Calculations on a neutral vacant hydrogen site (Va_H) in monoclinic NaOH (24-atom cell) with HSE06 hybrid DFT (remark: doubtful) yield a calculated widest gap near the Fermi level of 2.759 eV.